DFT results

At the DFT (r2SCAN) level, N on O's site in amorphous InGaZnO4 (cooled at 270 K/ps) (charge +1, as N bonded to an O, with O bonded to Ga at 1.91 Å, In at 2.19 Å, and N bonded to Ga at 1.90 Å, In at 2.20 Å, In at 2.26 Å) (remark: a learned potential made the glass) shows a O-N bond length of 1.560 Å, a highest harmonic wavenumber of the defect's atoms, with the host held of 792 cm-1, a Bader charge of that O of -0.95 e and a Bader charge of that N of -0.89 e.